Simulation summary

| Compound | Space group | System | Method | Result | lab value |
|---|---|---|---|---|---|
| ZrIn$_{2}$Ga | I4/mmm | Zr$_{\mathrm{In}}^{0}$ center, calculated in a cell of 36 atoms | HSEsol | N(E) within ~0.4 eV of E$_{F}$ 0.292 states/eV per atom | - |
| Nb$_{5}$Te$_{4}$ | I4/m | Al$_{\mathrm{Nb}}$ center (7-fold site), doped with 10% aluminum | OFR2 | N(E) within ~0.4 eV of E$_{F}$ 0.456 states/eV per atom | - |
| FePd8 | I4/mmm | - | HSEsol | maximum spin magnetic moment on a single atom 3.835 μB | - |
| trigonal bismuth(III) phosphate | - | Sb$_{\mathrm{P}}$ center, sublattice concentration 1/6 | r²SCAN | lattice parameter a 7.068 Å; unit cell dimension c 6.596 Å; average of the 4 shortest interatomic distances from the doping site 1.867 Å; lattice volume change on a per-atom basis 4.263 % | - |
| Ta$_{5}$Cu | P$\bar{1}$ | - | HSE | V/N 17.2 A^3/atom | - |
| pseudobrookite magnesium dititanate | - | - | WC | theoretical largest gap near E$_{F}$ 2.830 eV; theoretical E$_{gap}$ (HOMO-LUMO) 2.830 eV | band gap 3.6 eV (298 K) |
| Y3NiAlS7 | P63 | Cl substituting for S (site 3 of 3), 1 in 14 | HSE | theoretical E$_{gap}$ (HOMO-LUMO) 1.405 eV; net μ$_{spin}$ per cell 3 μB; maximum spin magnetic moment on a single atom 1.453 μB | - |
| Ca$_{2}$MgHg$_{3}$O$_{6}$ | C2/m | - | GGA-PBEsol | directionally averaged hole effective mass (harmonic mean) 1.232 m_e; Hill shear modulus 21.55 GPa; polycrystalline Young's modulus (Hill) 59.46 GPa; highest Gamma-point phonon wavenumber of the calculated cell 660.1 cm^-1; formation energy referenced to the R$\bar{3}$m phases of MgHgO$_{2}$ and CaHgO$_{2}$ 14.44 meV/atom; isotropic Poisson ratio (VRH) 0.380 | - |
| Sc2IrAg | Fm-3m | neutral Ag vacancy, 32-atom cell | r²SCAN | average outward displacement of the defect's nearest neighbors -0.096 Å; maximum atomic displacement in the host lattice 0.096 Å | - |
| Cu3Au-type MnNi$_{3}$ | - | - | r²SCAN | C44 142.2 GPa; maximum spin magnetic moment on a single atom 3.621 μB; isotropic Poisson ratio (VRH) 0.280; v$_{L}$ (polycrystal) 6.055 km s⁻¹; speed of sound (shear waves, polycrystal) 3.346 km s⁻¹; θ$_{D}$ from elastic constants 496.3 K | ordered moment 3.18 μB (Cu3Au type, ordered, for Mn, 298 K, neutron diffraction) |
| Zr$_{3}$MoAl$_{2}$N$_{2}$ | P3m1 | - | optB88-vdW | N(E) within ~0.4 eV of E$_{F}$ 0.444 states/eV per atom | - |
| CsKC$_{2}$ | Pnma | (010) facet, 14.6 Å thick | HSE | average distance from each atom to its closest neighbor 2.163 Å; distance between the top and bottom atomic planes of the slab 11.97 Å; minimum interatomic distance 1.256 Å | - |
| ZrSSe | P2/m | 2D slab, 3 ML | HISS | electron affinity 5.26 eV | - |
| ScRhAs | P$\bar{6}$2m | - | MACE-MPA-0 (machine-learned potential) | V/N 16.6 A^3/atom | - |
| Ni$_{2}$CuAl$_{4}$ | Amm2 | - | LDA | N(E) within ~0.2 eV of E$_{F}$ 0.356 states/eV per atom | - |
| Na$_{3}$NbSe$_{4}$ | I$\bar{4}$3m | (001) facet, 14.7 Å thick | HSE | theoretical E$_{g}$^dir 2.185 eV | - |